According to r²SCAN, MnSc2Si3 (space group P6_3/mmc) has a formation energy of -0.59 eV/atom. According to r²SCAN, Y3Mg3Au2Al (space group P-62m) has a formation energy of -0.58 eV/atom. At the r²SCAN level, Al2AgNaS4 (space group I-42m) shows a formation energy of -1.11 eV/atom. According to r2SCAN+rVV10, AlRbTe2 (space group I4/mcm) has a formation energy of -0.96 eV/atom. According to r²SCAN, AgRhMg2 (space group P4/mmm) has a formation energy of -0.38 eV/atom. At the r²SCAN level, Al2AuPdTi2 (space group P-6m2) shows a formation energy of -0.62 eV/atom. At the r²SCAN level, Rh2NiSe2 (space group Ibam) shows a formation energy of -0.27 eV/atom. According to r²SCAN, K4H5AsO16S3 (space group P-1) has a formation energy of -1.62 eV/atom.